Na2ScInBr6 (R3) by r2SCAN+rVV10 -> E$_{hull}$ 38 meV per atom, cohesive energy 3.41 eV per atom, calculated density 3.71 g/cm3
TaSbF$_{10}$ (#2) by r2SCAN+rVV10 -> E$_{hull}$ 2 meV per atom, cohesive energy 4.63 eV per atom, calculated density 4.79 g/cm3, spin-orbit-corrected formation energy per atom -2.958 eV per atom